Computed values

[r2SCAN] RbTi3N4 [R-3m]: bulk modulus B = 179 GPa
[PBEsol] Ni4Cu14Be16TlBi [P4mm]: bulk modulus B = 110 GPa
[r2SCAN] HfZnGa2 [I4/mmm]: bulk modulus B = 112 GPa
[r2SCAN] YbPtInGa [#62]: bulk modulus B = 90 GPa
[r2SCAN] Ga7TcSi8O28 [#1]: bulk modulus B = 126 GPa
[r2SCAN] Fe2Co2BAs2 [I4/m]: bulk modulus B = 115 GPa
[r2SCAN] Na2BiSbO6 [#14]: bulk modulus B = 122 GPa
[r2SCAN] NaTcO3 [#62]: bulk modulus B = 147 GPa
[r²SCAN+D4] CuHf2Ge2Se6 [Pmn21]: bulk modulus B = 33 GPa
[r2SCAN] BaNb4O6 [#123]: bulk modulus B = 203 GPa
[r2SCAN] PtCuAu6 [Fm-3m]: bulk modulus B = 167 GPa
[r2SCAN] Te20O41 [#1]: bulk modulus B = 27 GPa